Crystal	Space group	Functional	Reflectance at a wavelength of 450 nm [%]	Reflectance at a wavelength of 550 nm [%]	Reflectance at a wavelength of 633 nm [%]	Reflectance at a wavelength of 650 nm [%]
CrIr2Zn2	I4/mmm	DFT (r2SCAN)	58	60	61	60
SrAl12	I4/mmm	DFT (r2SCAN)	86	85	84	84
Zr2NH2	P-3m1	DFT (r2SCAN)	52	57	67	69
Ba2CuAl	R3m	r²SCAN+rVV10	46	63	65	65